| Formula | Symmetry | System | Theory | Remark | Result |
|---|---|---|---|---|---|
| HfPtNiSi2 | I-4m2 | - | DFT-PBEsol | - | formation energy -0.82 eV per atom |
| orthorhombic MgO2Zn | Cmmm | at 4.5 GPa | DFT (r2SCAN) | - | longest distance from Zn to its first shell of neighbours 1.993 Å; change in volume -3.324 % |
| trigonal BiSiTe3 | P-31m | - | HSE06+D3 | - | lattice constant a 7.276 Å; lattice constant c 7.401 Å; density 6.068 g/cm³; mean distance to the nearest neighbour 2.599 Å |
| CdZn3Se2Te2 | R3m | - | Stillinger-Weber (force field) | without LO-TO splitting | highest zone-center phonon 309 cm⁻¹ |
| triclinic BiLa3O12Sc4 | P1 | - | MACE-MPA-0 (machine-learned potential) | - | volume 13.8 Å³ per atom |
| Fe3Pb | P63/mmc | - | DFT (r2SCAN) | - | lattice constant a 5.707 Å; lattice constant c 4.348 Å; density 10.15 g/cm³; mean distance to the nearest neighbour 2.555 Å |
| cubic VZn7 | Fm-3m | - | PET-OMat-S (machine-learned potential) | - | formation energy 0.00 eV per atom |
| monoclinic Ag2GeHgSe3Te | Cm | at 2 GPa | PET-OMAD-S+D3(BJ) (machine-learned potential) | - | lowest optical phonon at the zone centre (negative if imaginary) 20.32 cm⁻¹ |
| orthorhombic Al2GaPSb2 | Imm2 | - | TM | - | formation energy -0.15 eV per atom |
| CdHg4STe4 | Imm2 | - | DFT-PBEsol | without LO-TO splitting | highest zone-center phonon 230 cm⁻¹ |
| trigonal CuH6IrK2 | P-3m1 | biaxially strained by -0.5% in the (0001) plane | hybrid DFT (HSE06) | without LO-TO splitting | highest zone-center phonon 2009 cm⁻¹ |
| tetragonal Ca2MoO8Se | I-4 | - | DFT (LDA) | - | volume 12.0 Å³ per atom |